Computed values

According to r2SCAN, monoclinic Mo$_6$TaTi$_2$ in #12 has a cell parameter a of 7.813 Å, a lattice constant b of 13.28 Å and a c of 2.768 Å.
At the r2SCAN level, Rb substituting for Sr in SrCuP in P-6m2 (1 in 8) shows a cell parameter a of 4.057 Å, a c of 4.440 Å, an average distance from the dopant site to its 12 nearest neighbors of 3.274 Å and a ΔV$_{atom}$/V$_{atom}$ of 1.595 %.
According to r2SCAN, Sn substituting for In (site 2 of 4) in In4AlP2As3 in P1 (1 in 12) has a cell parameter a of 4.204 Å, a lattice constant b of 5.956 Å, a c of 11.16 Å, an average distance from the dopant site to its 4 nearest neighbors of 2.634 Å and a ΔV$_{atom}$/V$_{atom}$ of 1.157 %.
According to r2SCAN+D3(BJ), O replacing S in 1T-TaS$_2$ (12.5% O) has a cell parameter a of 3.314 Å, a c of 5.956 Å, an average distance from the dopant site to its 3 nearest neighbors of 2.075 Å and a ΔV$_{atom}$/V$_{atom}$ of -2.274 %.
According to r2SCAN, Ag replacing Zn in tetragonal ZnMg$_5$O$_6$ in #123 (1 in 4) has a cell parameter a of 2.993 Å, a c of 12.74 Å, an average distance from the dopant site to its 6 nearest neighbors of 2.247 Å and a ΔV$_{atom}$/V$_{atom}$ of 1.547 %.
At the r2SCAN level, MgNiSi in Pnma shows a cell parameter a of 6.353 Å, a lattice constant b of 3.951 Å, a c of 6.722 Å, a mass density of 4.373 g cm⁻³, a mean nearest-neighbour distance of 2.434 Å and a minimum atomic pair distance r$_{min}$ of 2.304 Å.
At the HSE06 level, Sr2AsCl in R-3m shows a cell parameter a of 4.516 Å, a c of 21.48 Å, a mass density of 3.751 g cm⁻³, a mean nearest-neighbour distance of 3.109 Å and a minimum atomic pair distance r$_{min}$ of 3.051 Å.
According to PBEsol, hexagonal NiPd$_4$Co$_3$ in #187 has a cell parameter a of 2.647 Å and a c of 16.81 Å.
According to r2SCAN, Sb replacing Sn in monoclinic Sn$_2$Si$_3$C$_2$Ge$_3$ in #5 (1 in 6) has a cell parameter a of 11.34 Å, a lattice constant b of 5.234 Å, a c of 8.285 Å, a mean nearest-neighbor distance d$_{NN}$ of the dopant site of 2.289 Å and a ΔV$_{atom}$/V$_{atom}$ of 0.058 %.
According to r2SCAN, cubic CuPtScMg in #216 has a cell parameter a of 6.395 Å.
At the r2SCAN level, Ge replacing Si in tetragonal U$_3$Si (12.5% Ge) shows a cell parameter a of 5.963 Å, a c of 8.546 Å, an average distance from the dopant site to its 12 nearest neighbors of 3.023 Å and a ΔV$_{atom}$/V$_{atom}$ of 0.384 %.
At the r2SCAN level, Cd replacing Nb in alpha-Pd$_3$Nb (20% Cd) shows a cell parameter a of 3.933 Å, a c of 7.968 Å, an average distance from the dopant site to its 12 nearest neighbors of 2.836 Å and a ΔV$_{atom}$/V$_{atom}$ of 0.897 %.
According to r2SCAN, triclinic Ta$_2$Cu$_3$Tl$_3$S$_8$ in #1 has a cell parameter a of 5.541 Å, a lattice constant b of 7.392 Å and a c of 10.26 Å.
At the r2SCAN level, stannite-type HgCu$_2$SiTe$_4$ shows a cell parameter a of 6.151 Å and a c of 11.85 Å. Measurements on it find a = 6.095 Å (tetragonal).
According to r2SCAN, CdGa4Sb4S in Cm has a cell parameter a of 7.452 Å, a lattice constant b of 4.321 Å, a c of 17.69 Å, a mass density of 5.359 g cm⁻³, a mean nearest-neighbour distance of 2.577 Å and an avg. NN distance (S) of 2.318 Å.
At the r2SCAN level, orthorhombic Al$_7$P$_2$As$_5$ in #44 shows a cell parameter a of 3.974 Å, a lattice constant b of 27.83 Å and a c of 5.617 Å.
At the r2SCAN level, S replacing Sb (site 1 of 6) in monoclinic Ga$_4$In$_3$AsSb$_6$ in #8 (1 in 18) shows a cell parameter a of 7.626 Å, a lattice constant b of 4.418 Å, a c of 25.39 Å, an average distance from the dopant site to its 4 nearest neighbors of 2.619 Å and a ΔV$_{atom}$/V$_{atom}$ of -0.889 %.
At the r2SCAN level, B replacing N in monoclinic Zr$_2$Hf$_5$N$_2$ in #12 (1 in 8) shows a cell parameter a of 10.27 Å, a lattice constant b of 4.487 Å, a c of 7.252 Å, an average distance from the dopant site to its 6 nearest neighbors of 2.323 Å and a ΔV$_{atom}$/V$_{atom}$ of 1.111 %.
According to rVV10, Li replacing Ga in β-GaSe in #194 (1 in 16) has a cell parameter a of 3.874 Å, a c of 15.86 Å, an average distance from the dopant site to its 4 nearest neighbors of 2.527 Å and a ΔV$_{atom}$/V$_{atom}$ of -0.419 %.
According to r2SCAN, Pb substituting for Ge in Fe6BGe2 in P-62m (1 in 6) has a cell parameter a of 6.388 Å, a c of 3.013 Å, an average distance from the dopant site to its 9 nearest neighbors of 2.639 Å and a ΔV$_{atom}$/V$_{atom}$ of 4.049 %.
According to r2SCAN, Hg replacing In in trigonal VSnInBr$_6$ in #149 (1 in 6) has a cell parameter a of 7.098 Å, a c of 6.938 Å, an average distance from the dopant site to its 6 nearest neighbors of 3.256 Å and a ΔV$_{atom}$/V$_{atom}$ of -0.563 %.
According to r2SCAN, O replacing F (5-fold site) in tetragonal CuFr$_2$F$_5$ in #123 (20% O) has a cell parameter a of 6.667 Å, a c of 4.101 Å, a mean nearest-neighbor distance d$_{NN}$ of the dopant site of 1.838 Å and a ΔV$_{atom}$/V$_{atom}$ of 1.027 %.
At the r2SCAN level, tetragonal AgCaSr in #107 shows a cell parameter a of 3.845 Å, a c of 13.83 Å, a mass density of 3.826 g cm⁻³, a mean nearest-neighbour distance of 3.256 Å and a minimum atomic pair distance r$_{min}$ of 3.195 Å.
According to r2SCAN, TiVO4 in C2221 has a cell parameter a of 5.285 Å, a lattice constant b of 9.579 Å, a c of 5.289 Å, a mass density of 4.038 g cm⁻³, a mean nearest-neighbour distance of 1.864 Å and a minimum atomic pair distance r$_{min}$ of 1.861 Å.